Simulation summary

HSE06 run on cubic Na₃SbO₃ (I-43m) finished: calculated band gap = 4.09 eV
r²SCAN run on Fe2Pt (I4/mmm), (101) surface finished: surface energy = 1.96 J/m2
r²SCAN run on tetragonal Ge₂SiO₆ (P4₂/mnm) finished: density = 5.66 g/cm³, energy above competing phases = 62 meV/atom, cohesive energy = 5.43 eV/atom
r²SCAN run on tetragonal Hf₂TiGe₂(201) slab (P4/mbm) finished: surface energy = 1.86 J/m2
r2SCAN+rVV10 run on Ca5Bi3 (P63/mcm) finished: shear modulus = 27 GPa, Young's modulus = 64 GPa
r2SCAN+rVV10 run on LaYGaN3 (C2/c) finished: density = 6.50 g/cm³, cohesive energy = 5.71 eV/atom
r2SCAN+rVV10, from the elastic constants run on triclinic LiCa₂IBr₂ClF (P-1) finished: longitudinal sound speed of a polycrystal = 3.03 km/s, shear sound speed of a polycrystal = 1.51 km/s, Debye temperature from the elastic constants = 156 K
r²SCAN run on hexagonal Al₃NbN₄(10-10) slab (P6₃/mmc) finished: surface energy = 2.16 J/m2
r2SCAN+rVV10 run on rhombohedral LiAlNb₂Se₄Cl₃(0001) slab (R3) finished: surface energy = 0.07 J/m2
r²SCAN run on Ti3NiSi3 (C2/m) finished: density = 4.81 g/cm³, energy above competing phases = 28 meV/atom, cohesive energy = 5.47 eV/atom, states at Fermi level = 0.58 per eV per atom
r²SCAN run on cubic antiperovskite Ni₃ZnN(110) slab, no spin finished: surface energy = 1.98 J/m2
r²SCAN run on trigonal Co₃Be₂Al(10-13) slab (P-3m1), no spin finished: work function = 4.73 eV
HSE06 run on orthorhombic ZnHf₂O₅ (Cmcm) finished: volume = 13.4 Å³/atom
r²SCAN run on cubic PtIn(210) slab (P2₁3) finished: surface energy = 1.04 J/m2
r2SCAN+rVV10 run on Sb7Te (R-3m), (0001) surface finished: work function = 4.11 eV
r²SCAN run on trigonal In₆Zr₉N₁₃(0001) slab (P-3m1) (remark: on the second side of (0001), next to In) finished: barrier to splitting gaseous H2O in r2SCAN = 1.55 eV, barrier to splitting adsorbed H2O in r2SCAN = 1.67 eV, transition-state energy for splitting H2O in r2SCAN = 1.55 eV, energy of H2O's fragments side by side in r2SCAN = 1.19 eV
r2SCAN+rVV10 run on orthorhombic Zr₂Se(100) slab (Pnnm) finished: work function = 3.92 eV
r²SCAN run on orthorhombic ScGe (Pnma) finished: shear modulus = 69 GPa, Young's modulus = 167 GPa
r2SCAN+rVV10 run on cubic Cs₆SiTeF₈ (Fm-3m) finished: bulk modulus = 26 GPa
r²SCAN run on tetragonal CoPd₂ (I4/mmm) finished: volume = 13.8 Å³/atom
r2SCAN+rVV10 run on tetragonal ordered In₀.₅Ga₀.₅Bi (I-42d) finished: magnetic moment = 0.00 μB/atom
r²SCAN run on tetragonal Li₃PO₄ (I-42m), face: (0 0 1) finished: surface energy of the lowest termination of (001) = 1.13 J/m²
r²SCAN run on monoclinic NdTaO₄(11-1) slab (P2/c) finished: surface energy = 0.88 J/m2
r²SCAN run on TbZr2Co9 (R-3m) finished: volume = 13.7 Å³/atom
r²SCAN run on orthorhombic Zr₄BN₂(023) slab (Cmcm) finished: surface energy = 1.99 J/m2
r²SCAN run on tetragonal Ba(O₂)₂ (I4₁/amd) finished: formation energy = -1.12 eV/atom
r²SCAN run on monoclinic NiPt (P2/m) (remark: the magnetic order is undecided) finished: magnetic moment = 0.62 μB/atom [experimental value: NiPt (disordered, Fm-3m): saturation moment per atom = 0.25 μB (disordered, vibrating sample magnetometer)]
r²SCAN run on trigonal Sc₂SnO (P3₁21) finished: shear modulus = 39 GPa, Young's modulus = 101 GPa
BEEF-vdW run on perovskite GdRhO₃ finished: volume = 12.2 Å³/atom
r²SCAN run on cubic W₃Ru₂SiC(331) slab (Fd-3m) finished: surface energy = 2.86 J/m2
HSE06 run on monoclinic Pb₅O₈ (C2/m) finished: calculated least direct gap = 2.38 eV, calculated band gap with spin-orbit coupling = 2.10 eV, density = 8.69 g/cm³, energy above competing phases = 21 meV/atom [experimental value: Pb5O8 (phase not stated): density = 9.514 g/cm³ (tetragonal)]
r²SCAN run on tetragonal Fe₈B₂Sb (P422) finished: bulk modulus = 150 GPa